First-principles data

When VPt3 [No. 221] (+3% strain along [001], no Poisson relaxation) is calculated with MEAM (force field) (remark: without LO-TO splitting), the highest-frequency Γ mode without LO–TO splitting is 257 cm-1.